When CaAg2ZrF8 (space group I-4) is calculated with HSE06, the theoretical band gap is 4.37 eV.
We ran r2SCAN on Ti3Pt2Ga (space group P4/mmm, No. 123) and found that its theoretical band gap is 0.00 eV.
When Ca2NiIr2 (space group Immm, No. 71) is calculated with r2SCAN, the theoretical band gap is 0.00 eV.
When VFe4Co (space group P4/mmm, No. 123) is calculated with HSE06, the theoretical band gap is 0.00 eV.
When C3H7ClFN (space group P2_1/c, No. 14) is calculated with HSE06, the theoretical band gap is 6.95 eV.
We ran HSE06 on CaCu2(P2O7)2 (space group P-1) and found that its theoretical band gap is 2.17 eV.
We ran HSE06 on GaTe (gallium monotelluride) (space group C2/m, No. 12) and found that its theoretical band gap is 0.50 eV. Measurements on GaTe (monoclinic, C2/m) find a band gap of 1.8 eV (direct).
We ran HSE06 on Pb3Mn5V2O16 (space group P-3m1, No. 164) and found that its theoretical band gap is 1.63 eV.
We ran HSE06 on GdSnO (space group P4/nmm) and found that its theoretical band gap is 0.00 eV.
We ran HSE06 on BaSrCrAmO6 (space group C2/c, No. 15) and found that its theoretical band gap is 1.75 eV.
We ran r2SCAN on Ta4FeGe (space group P4/mcc) and found that its theoretical band gap is 0.00 eV.
When Fe2CrCl8 (space group Cm, No. 8) is calculated with HSE06, the theoretical band gap is 1.26 eV.
When C15H14F2O3S (space group P-1) is calculated with HSE06, the theoretical band gap is 4.91 eV.
We ran HSE06 on Ag2Au3F6 (space group R-3c, No. 167) and found that its theoretical band gap is 0.00 eV.
When La2ScVS6 (space group P21/c) is calculated with HSE06, the theoretical band gap is 1.60 eV.
We ran HSE06 on KNa2BaFeTi3Si4O18 (space group P1, No. 1) and found that its theoretical band gap is 3.98 eV.
We ran GW (G0W0 from r2SCAN) on KMgAs (space group P4/nmm) and found that its theoretical band gap is 2.52 eV.
We ran HSE06 on Ra2GdTaO6 (space group Fm-3m, No. 225) and found that its theoretical band gap is 4.95 eV.
When KY(CN2)2 (space group Pbcn, No. 60) is calculated with HSE06, the theoretical band gap is 5.11 eV.
We ran HSE06 on NaCeTe2 (space group R-3m, No. 166) and found that its theoretical band gap is 2.10 eV.
We ran r2SCAN on Pd2Au6Sn (space group P42/mnm) and found that its theoretical band gap is 0.00 eV.
When Ba2MnTaO6 (space group I4/mmm, No. 139) is calculated with r2SCAN+U, the theoretical band gap is 1.04 eV.
We ran HSE06 on C10H16Ag2I4N4 (space group P-1, No. 2) and found that its theoretical band gap is 3.79 eV.
When Fe2SnBr6Cl2 (space group P-3, No. 147) is calculated with HSE06, the theoretical band gap is 2.12 eV.